Simulation summary

MoGeSi in I4mm, (110) surface, 6.9 Å film by revPBE => electronic DOS in a window of about ±0.2 eV centered on the Fermi energy 0.677 states/eV per atom
tetragonal Hf<sub>3</sub>CN<sub>2</sub>(110) surface in I4/mmm, tetragonal, 9.2 Å thick layer by r2SCAN => electronic DOS in a window of about ±0.2 eV centered on the Fermi energy 0.180 states/eV per atom
hexagonal Al<sub>6</sub>NiRu(11-20) surface in P-6m2, hexagonal, 10.4 Å thick layer by PBE => electronic DOS in a window of about ±0.2 eV centered on the Fermi energy 0.309 states/eV per atom
rhombohedral Si<sub>2</sub>CGe(11-20) surface in R3m, rhombohedral, 6.7 Å thick layer by revPBE (remark: doubtful) => electronic DOS in a window of about ±0.2 eV centered on the Fermi energy 0.319 states/eV per atom
trigonal Al<sub>3</sub>CuNi(11-20) surface in P3m1, trigonal, 4.1 Å thick layer by LDA => electronic DOS in a window of about ±0.2 eV centered on the Fermi energy 0.471 states/eV per atom
orthorhombic NbTiO<sub>4</sub>(100) surface in Cmmm, orthorhombic, 13.4 Å thick layer by PBE => electronic DOS in a window of about ±0.2 eV centered on the Fermi energy 0.491 states/eV per atom
Al<sub>4</sub>Ti, (001)-cut slab, slab thickness ca. 10 Å, Miller indices {310} referred to the underlying cubic lattice by PBE+rVV10L => electronic DOS in a window of about ±0.2 eV centered on the Fermi energy 0.647 states/eV per atom
hexagonal niobium monosulfide (NbS) in P-6m2, hexagonal, (11-20) face, 6.5 Å thick layer by r2SCAN => electronic DOS in a window of about ±0.2 eV centered on the Fermi energy 0.559 states/eV per atom